{"formula": "Mg₄Mo₃WN₈", "sg": "Imm2, #44", "xc": "LDA", "remark": "doubtful: it includes the strain energy of another functional's geometry", "excess enthalpy over a mechanical mixture of P63/mmc MgMoN₂ and P63/mmc MgWN₂ [meV atom⁻¹]": -1.709}